Simulation summary

| Compound | Space group | Case | Theory | Remark | Result | expt. |
|---|---|---|---|---|---|---|
| AgP2 | P2_1/c | (001) slab, 18.1 Å slab | HSE06@PBE | - | calculated electronic band gap 0.63 eV | - |
| rock-salt ZnO | Fm-3m | (110) slab, 9.0 Å slab | DFT (r2SCAN) | - | electron affinity χ 4.83 eV | ZnO (wurtzite, P63mc): electron affinity 4.35 eV |
| Ge | - | (001) slab, hydrogen-terminated film, 5.8 Å thick | DFT (PBE) | - | E_vac − E_VBM 5.15 eV | - |
| pyrite-type PdAs2 | - | (001) slab, 6.0 Å slab | PET-OMat-S (machine-learned potential) | - | surface formation energy 0.63 J/m^2 | - |
| Sn2SeTe | R-3m | (11-20) slab, 8.6 Å slab | DFT (PBE) | - | E_vac − E_VBM 4.49 eV | - |
| Ru2Pt | Immm | (001) surface, 8.2 Å film | DFT (PBE) | - | DOS within ~0.2 eV of EF 1.600 states/eV per atom | - |
| BaMn2Sb2 | I4/mmm | point defect La(Ba), sublattice concentration 1/5 | TPSS | doubtful | net spin magnetization integrated over the cell 0.350 μB; maximum local spin moment 3.628 μB | - |
| Ce2ZrO6 | P-3m1 | - | DFT (PBEsol) | - | unit-cell edge length a 3.758 Å; lattice constant c 9.085 Å; crystal density 6.988 g cm⁻³; average nearest-neighbour interatomic distance 2.243 Å; shortest interatomic distance 2.140 Å | - |